DFT results

With r²SCAN + one-dimensional multiphonon theory with HSE06 coupling, we obtain for a Sr substitutional on Hf in m-HfO2 (net spin 1 μB at charge -1 and 0 μB at charge -2) (remark: one charge is never the lowest (negative U); the host also self-traps holes; from an extrapolated curve; near or past the s-wave limit, so it only shows fast capture; such values missed their lab check badly, and real capture can be far faster) a direct nonradiative multiphonon hole capture cross section at T = 300 K, initial charge state -2 of 5.6e-15 cm².